Computed values

| Compound | Symmetry | Functional | net magnetization [μB per atom] |
|---|---|---|---|
| As2S3Sc4 | Immm, no. 71 | r2SCAN+rVV10 | 0.0 |